Calculated properties

Ga₄Cu₂Pd₃ in C2/m
functional: DFT-r2SCAN
n(Ga 4p) per atom summed over filled states: 2.2
centre of gravity of the occupied Ga 4p states with respect to the Fermi energy: -4.13 eV

C₃H₅N₄NaO₆ in P2₁/c
functional: r²SCAN+rVV10
Pugh's ratio B/G: 2.32
P-wave velocity VP: 4.11 km/s
shear wave velocity: 2.15 km/s
average sound velocity: 2.40 km/s
T_Debye: 336 K
minimum lattice thermal conductivity κ_min: 1.0 W m⁻¹ K⁻¹

NiAs-type TiAs
functional: DFT-r2SCAN
reflectance at 450 nm: 43 %
reflectance at 550 nm: 45 %
reflectance at 633 nm: 46 %
reflectance at 650 nm: 46 %

In₄YCa in Pmmm
functional: DFT-r2SCAN
11 component of the elastic stiffness tensor in Voigt notation: 68.3 GPa
12 component of the elastic stiffness tensor in Voigt notation: 36.8 GPa
13 component of the elastic stiffness tensor in Voigt notation: 35.6 GPa
22 component of the elastic stiffness tensor in Voigt notation: 95.0 GPa
23 component of the elastic stiffness tensor in Voigt notation: 43.6 GPa
33 component of the elastic stiffness tensor in Voigt notation: 91.0 GPa

VNiPt in Pmmn
functional: DFT-r2SCAN
electronic density of states at the Fermi level N(EF): 0.69 per eV per atom

Ru₃Ta₂Li in P4/mmm
functional: DFT-r2SCAN
NN Ta–Ru separation: 2.62 Å
NN Li–Ru separation: 2.63 Å

As₂TeSe₆ in C2/m
functional: r²SCAN+rVV10
electric field gradient Vzz at As: 2.14 ×10²¹ V/m²
As quadrupolar asymmetry parameter ηQ: 0.63
magnitude of the As quadrupole coupling constant: 16.1 MHz
position of the highest-frequency peak in the arsenic NQR spectrum: 8.55 MHz
electric field gradient Vzz at Te: 7.04 ×10²¹ V/m²
Te quadrupolar asymmetry parameter ηQ: 0.15

MnScInTe3 in Cmcm
functional: r²SCAN+rVV10 shifted to the HSE06 gap
n (E ∥ a, λ = 589 nm): 4.62
nb(589 nm): 4.36
real part of the refractive index for E ∥ c at 589 nm: 4.61